First-principles data

Within DFT-r2SCAN, Pd migration by the vacancy mechanism in OsAl (space group Pm-3m) (on Os's site, paired with a vacancy of Os) is found to have a Bader charge of Pd (at the transition state) of -1.43 e, a magnetic moment of Pd (at the transition state) of 0 μB, a relaxation volume (at the transition state) of 3.0 Å³, a shortest Pd-Al distance (at the transition state) of 2.61 Å and a shortest Pd-Os distance (at the transition state) of 2.93 Å.
A neutral N atom on C's site in H-covered diamond(111) (0.88 nm² cell) was studied in HSE06-D3(BJ)//r2SCAN+rVV10 (remark: a carrier lies partly on the slab's underside; a state is metallic, and so sensitive to the k-mesh; includes a rearrangement of the surface; its electronic state is in doubt; its k-points omit Γ, so the gap may be too wide), where its computed gap of the thin slab with its surface states (with N in the eighth atomic layer) equals 0.00 eV.
Within optB88-vdW//rev-vdW-DF2, the reaction Ni(iPr-amd)2* → Ni(iPr-amd)* + iPr-amd* on Al-terminated Ni2Al3(10-11) (iPr-amd: N,N'-diisopropylacetamidinate) (remark: this method puts whole depositions too far uphill) is found to have a reaction energy (each species adsorbed separately) of -1.24 eV.
Substitutional chromium on the gallium site in ordered Ga0.25Al0.75P (space group No. 215) (ordered alloy) was studied in DFT-r2SCAN, where its local moment on the Cr atom (charge -1, in its PAW sphere) equals 3.18 μB and its local moment on the Cr atom (charge -2, in its PAW sphere) equals 3.48 μB.
Within r2SCAN on HSE06 geometries, Si on Al's site next to Ti on Al's site in wurtzite AlN (space group P63mc) (charge +1, spin 1/2, about C1 symmetry, nucleus: Ti with 4 N at 1.95 to 2.06 Å, part of the defect and with the most spin) (remark: transition-metal guests' couplings missed their lab check; much of the isotropic part may be the PAW potential's error; the orbital term is left out, and may be large; in a test radical the isotropic part was over 25% off the all-electron value) is found to have an isotropic ⁴⁷Ti hyperfine coupling a of 21.7 MHz.
Within PBEsol on rescaled r2SCAN geometries, a free-standing 2.1 nm diameter [100] nanowire of PtAl (space group P213) (116 atoms per repeat, as Al58Pt58) (remark: this method missed its lab check on elements' work functions) is found to have a work function of 4.75 eV.
Within harmonic transition-state theory on rev-vdW-DF2, the reaction iPr-dad* → CH3CH(CH2)NCHCHNCH(CH3)CH3* + H* on Al-terminated NiAl(100) (iPr-dad: 1,4-diisopropyl-1,4-diazabutadiene) (remark: this method missed its lab check on barriers) is found to have a log10 of the forward rate constant in s⁻¹ (200 °C) of -0.2, a log10 of the forward rate constant in s⁻¹ (300 °C) of 2.1, a log10 of the forward rate constant in s⁻¹ (400 °C) of 3.7, a log10 of the backward rate constant in s⁻¹ (300 °C, per site at unit coverages) of -3.4 and a log10 of the reaction probability per collision from the gas (300 °C) of 0.0.
The reaction H2O(g) → O(surface) + H2(g) on Ag(111) surface carrying 20.8 adsorbed oxygen atoms per nm², with no termination before adsorption (in-plane supercell area: 0.86 nm2) was studied in RPBE//r2SCAN+rVV10 (remark: r2SCAN+rVV10 missed its lab check; a rebuilt layer, which a real surface needn't reach; the slab may be too thin), where its mean reaction energy (from zero up to this coverage) equals 2.40 eV.
An O atom (bonded to 2 In and 2 Ga; 3.29 Å from the defect) at an O vacancy holding one H (charge -1; as H on metal; the missing O was bonded to 1 In, 1 Ga and 2 Zn; nearest metals Ga at 1.7 Å, Zn at 1.9 Å, In at 2.1 Å, Zn at 2.2 Å and Zn at 3.4 Å) in a-InGaZnO4 (cooling rate 270 K/ps) was studied in DFT-r2SCAN (remark: such values missed their lab check; a learned potential made the glass; metals trap two of the electrons, and in HSE06 such forms are almost never as stable as charge +1), where its quadrupole coupling C_Q of ¹⁷O equals 2.57 MHz and its field-gradient asymmetry η equals 0.71.
An O atom (bonded to 3 In and 1 Zn; 2.60 Å from the defect) at an O vacancy holding two H (charge 0; as two H on metals; the missing O was bonded to 3 In; nearest metals In at 2.0 Å, In at 2.3 Å, In at 2.5 Å, Zn at 2.9 Å and In at 3.4 Å) in a-InZnO (In:Zn = 5:1) was studied in DFT-r2SCAN (remark: such values missed their lab check; a learned potential made the glass), where its quadrupole coupling C_Q of ¹⁷O equals 1.00 MHz and its field-gradient asymmetry η equals 0.75.
The band of the skeletal bend at CH bonded to two C (mixed with the C-C stretch of CH bonded to two C; 2 modes per cell) at the reacting site after the step Si-H* + SiPh(OMe)3 → Si-SiPh(OMe)2* + MeOH on H-terminated Si(100)-(2×1) (one H per dimer atom) (slab model with a cell area of 1.2 nm²) was studied in rev-vdW-DF2 (remark: the product may have lower forms), where its harmonic wavenumber (intensity-weighted mean) equals 1013 cm-1.
An O atom (of a hydroxyl; neighbours Zn at 1.97 Å (which has 4 O), Zn at 2.00 Å (4 O), Zn at 2.05 Å (4 O); H at 1.017 Å; 1.02 Å from the defect) at two interstitial H from a split H2 (charge 0; as one H on metal and a hydroxyl; the metals nearest to either H are Zn at 1.6 Å, Zn at 2.3 Å, Zn at 2.4 Å, Zn at 2.4 Å and Zn at 2.6 Å) in a-InZnO (In:Zn = 1:3) was studied in DFT-r2SCAN (remark: not checked against measurements; a learned potential made the glass; with the core hole its sign may differ), where its initial-state O 1s binding-energy shift (relative to its element's mean in the defect-free film) equals 1.58 eV and its initial-state O 1s binding-energy shift (relative to the same atom without the defect) equals 1.70 eV.
Substitutional cobalt on the hafnium site in HfSiO4 (space group No. 141) (charge +1, spin 3, about C1 symmetry, nucleus: Si with 4 O at 1.59 to 1.67 Å, 3.34 Å from the atom with the most spin) was studied in PBEsol on HSE06 geometries (remark: a lower, rearranged state exists; the ground state is unsure), where its net spin on the atom (in its Voronoi cell) equals -0.005 electrons.
Within HSE06 on r2SCAN geometries, an O atom (bonded to 3 In and 1 Zn at 2.10 to 2.20 Å) in a-InZnO (In:Zn = 2:1) (quenched, defect-free, sample ID 6) (remark: such values missed their lab check; a learned potential made the glass) is found to have a quadrupole coupling C_Q of ¹⁷O of -2.29 MHz.
Within DD-RSH-CAM, a chlorine interstitial defect in cubic La2O3 (space group No. 206) (remark: a lower state may be missing; the guest may have taken a host atom's site; this method missed its lab check on levels) is found to have a zero phonon line (electron capture at charge 0) of 3.89 eV, a relaxation energy (electron capture at charge 0) of 1.57 eV, a mean phonon energy (electron capture at charge 0) of 39 meV, a lower bound on the Huang Rhys factor (electron capture at charge 0) of 40.8, a classical barrier to nonradiative capture (electron capture at charge 0) of 0.85 eV and an emission peak if radiative (electron capture at charge 0) of 2.31 eV.
Within rev-vdW-DF2//r2SCAN+rVV10, the etch step CH3F(g) → CH3 (on 1 O) + F (on 2 Ga), with the surface's Ga-O parted (CH3F breaking its C-F bond) on uncovered (010) surface of beta-phase Ga2O3 (lateral cell size: 1.37 nm²) (remark: not checked against measurements; the surface is metastable, as it has a lower form) is found to have an activation barrier (from the adsorbed state) of 1.36 eV, a transition-state energy (relative to the separated reactants) of 0.66 eV and a reverse barrier of 2.54 eV.
Within transition-state theory with Eckart tunneling on PW6B95-D3(BJ)//ωB97X-D3(BJ), the gas-phase ligand exchange MoO2Cl2 + GeH4 → MoH(O)2Cl + GeH3Cl (remark: not checked against measurements) is found to have a log10 of the rate constant in cm³ molecule⁻¹ s⁻¹ (100 °C, high-pressure limit) of -29.9, a log10 of the rate constant in cm³ molecule⁻¹ s⁻¹ (200 °C, high-pressure limit) of -26.4, a log10 of the rate constant in cm³ molecule⁻¹ s⁻¹ (300 °C, high-pressure limit) of -24.1 and a log10 of the rate constant in cm³ molecule⁻¹ s⁻¹ (400 °C, high-pressure limit) of -22.4.
Within r2SCAN+rVV10, polar o-ZrO2 with 3.12% of the cations replaced by Be and 1.56% of the O sites left vacant as compensation ((111) film under 0% biaxial strain, one quasirandom Zr31BeO63 supercell, lowest of the unconstrained polarization-reversal paths found, 32 f.u. reversed) (remark: not checked against measurements) is found to have a switching barrier of 20.9 meV per formula unit.
the aqueous conversion of [Ba(OH)(H2O)7]⁺ (dodecahedral, singlet) to [Ba(OH)(H2O)6]⁺ (pentagonal bipyramidal, singlet) (balanced by liquid water) was studied in PBE0-D3(BJ)/SMD//B3LYP-D4 with no outer waters (remark: not checked against measurements), where its standard Gibbs energy change at 25 °C equals 10.6 kJ/mol.
HfB2 (space group P6/mmm) (AlB2-type structure, in shear on (0001) along [2-1-10], other stresses relaxed) was studied in DFT-r2SCAN, where its strain normal to the plane (at 1.4% shear strain) equals 0.0 %, its strain normal to the plane (at 3.5% shear strain) equals 0.2 %, its strain normal to the plane (at 7% shear strain) equals 0.7 %, its strain normal to the plane (at 10.5% shear strain) equals 1.5 %, its strain normal to the plane (at 14% shear strain) equals 2.6 % and its strain normal to the plane (at 17.5% shear strain) equals 4.0 %.
Within DFT-HSE06, the tin-carbon pair (Sn_Hf–C_O) in monoclinic HfO2 (charge -1, spin 1/2, on the O site with 4 Hf at a mean 2.20 Å, about C1 symmetry, nucleus: Hf with 6 O at 2.05 to 2.28 Å and 1 C at 2.31 Å, 2.31 Å from the atom with the most spin) (remark: this charge is never the stable one; the isotropic part lacks core polarization) is found to have a principal ¹⁷⁷Hf hyperfine value (smallest in size) of 92.7 MHz, a principal ¹⁷⁷Hf hyperfine value (middle in size) of 94.9 MHz and a principal ¹⁷⁷Hf hyperfine value (largest in size) of 138 MHz.
An O atom (bonded to 2 In and 2 Zn; 3.28 Å from the defect) at an O vacancy (charge 0; the missing O was bonded to 2 In and 1 Zn; nearest metals In at 1.6 Å, Zn at 1.6 Å, In at 2.1 Å, Zn at 2.9 Å and Zn at 3.2 Å) in a-InZnO (In:Zn = 1:2) was studied in LAK on r2SCAN geometries (remark: such values missed their lab check; a learned potential made the glass), where its quadrupole coupling C_Q of ¹⁷O equals -2.97 MHz.
Within rev-vdW-DF2 on r2SCAN+rVV10 geometries, one Ne atom on free-standing monolayer 1H-WS2 with a vacancy of one W and three of its S neighbours (cut from the upper face) (remark: r2SCAN+rVV10 missed its lab check on the few such cases measured; the defect has reconstructed, with an atom moved to another site) is found to have an adsorption energy (in its physisorption well on the upper side, negative if bound) of -0.054 eV and an adsorption energy (in its physisorption well on the way out below, negative if bound) of -0.059 eV.
TiSi2 (space group No. 63) (C49 structure with a < c < b, stretched along [010] under uniaxial stress) was studied in DFT-r2SCAN, where its distance between the Ti-Si neighbours that the load stretches most (at 25% tensile strain) equals 3.349 Å, its distance between the Ti-Si neighbours that the load stretches most (at 26.2% tensile strain) equals 3.399 Å and its distance between the Ti-Si neighbours that the load stretches most (at 27.5% tensile strain) equals 3.452 Å.
the aqueous cleavage of the Si-P bond of SiF3-PH2 (a cluster model of phosphorus-doped silicon) by F⁻ (associative attack at 1 molar etchant, with 3 more water molecules included explicitly) was studied in DLPNO-CCSD(T)/CBS//B3LYP-D4 plus ωB97M-V/SMD solvation (remark: this method missed its lab check), where its Gibbs energy of the reactant complex relative to the separated reactants (25 °C) equals 37.9 kJ/mol, its Gibbs energy of the first intermediate relative to the separated reactants (adduct, 25 °C) equals -23.5 kJ/mol, its Gibbs energy of the second transition state relative to the separated reactants (Si-O forms, 25 °C) equals -3.3 kJ/mol, its Gibbs energy of the second intermediate relative to the separated reactants (adduct, 25 °C) equals -6.7 kJ/mol, its Gibbs energy of the third transition state relative to the separated reactants (Si-P breaks and 3 H transfers, 25 °C) equals 49.2 kJ/mol and its Gibbs energy of the product complex relative to the separated reactants (25 °C) equals -108.4 kJ/mol.
the product complex of the gas-phase ligand exchange Co(tmeda)Cl2 + SiH(CH3)3 → CoH(tmeda)Cl + SiCl(CH3)3 (quartet; tmeda: tetramethylethylenediamine) was studied in ωB97X-D3(BJ), where its Co-Cl distance (bond that the reaction breaks) equals 4.75 Å, its Co-Cl Mayer bond order (bond that the reaction breaks) equals 0.00, its Si-H distance (bond that the reaction breaks) equals 3.75 Å, its Si-H Mayer bond order (bond that the reaction breaks) equals 0.00, its Co-H distance (bond that the reaction forms) equals 1.61 Å and its Co-H Mayer bond order (bond that the reaction forms) equals 0.90.
heavily bromine-doped In2O3 (Ia-3) with 4.17% oxygen-site substitution (1.9×10²¹ cm⁻³) (periodically repeated neutral dopants, lattice constants fixed at the undoped r2SCAN values, no SOC) was studied in TASK on r2SCAN geometries (remark: not checked against measurements), where its Fermi level above the conduction band edge (undoped host with as many electrons in rigid bands) equals 1.593 eV and its density of states at the Fermi level (undoped host with as many electrons in rigid bands) equals 2.4e+21 per eV per cm³.
Within a collision-limit estimate on ωB97M-V//PBE0-D3(BJ), the gas-phase reaction Ga(SiH3)Cl2 → GaCl2 + SiH3 (remark: not checked against measurements) is found to have a log10 of an upper bound on the high-pressure rate constant in s⁻¹ (200 °C) of -13.8, a log10 of an upper bound on the high-pressure rate constant in s⁻¹ (300 °C) of -8.2 and a log10 of an upper bound on the high-pressure rate constant in s⁻¹ (400 °C) of -4.4.
Within r2SCAN+rVV10, Ge(100)-(2×1) slab, one OH plus one H per dimer, every OH on the same row side, after F substitution of 3.1 OH per square nanometre (in-plane supercell area: 1.28 nm2) (remark: this method missed its lab check on level shifts) is found to have a highest occupied level of the slab's upper half (relative to vacuum) of -6.07 eV and a lowest unoccupied level of the slab's upper half (relative to vacuum) of -4.67 eV.
Within rev-vdW-DF2//r2SCAN+rVV10, the etch step (*CH2)(*O)2SiF + HF(g) + NH3(g) → (*CH2)(*O)SiF2 + *OH + NH3(g) (HF breaking the Si-O back bond, with NH3 as the proton's relay; CH2 in place of one of the site's O neighbours) on hydroxylated α-cristobalite SiO2(101) (4.9 OH/nm², single silanols) (lateral cell size: 1.63 nm²) (remark: r2SCAN+rVV10 missed its lab check on barriers; a better way to the gas may need less; a higher saddle may lie on the way; a proton is already shared or passed in the adsorbed state) is found to have an overall barrier (largest rise from any state to a later one, desorption included) of 2.05 eV.
Within LAK ΔSCF on r2SCAN geometries, an O atom (neighbours Zn at 1.91 Å (which has 4 O), Zn at 2.02 Å (4 O), Zn at 2.03 Å (4 O), In at 2.19 Å (5 O)) in amorphous indium gallium zinc oxide with an atomic ratio of In:Ga:Zn = 1:1:2 (quenched, defect-free, sample ID 8) (remark: not checked against measurements; a learned potential made the glass) is found to have a core-level O 1s binding-energy shift (relative to its element's mean in the defect-free film) of 0.49 eV.
the reaction Ni(tmeda)Cl2(g) + 6 SiH3Cl(g) → NiSi2(s) + tmeda(g) + 4 SiH2Cl2(g) + 5 H2(g) (tmeda: tetramethylethylenediamine) was studied in ωB97M(2) with measured sublimation enthalpies and rev-vdW-DF2's formation energy of the solid (remark: the same calculation in ωB97M-V missed its lab check), where its reaction enthalpy at 298 K equals -1.77 eV.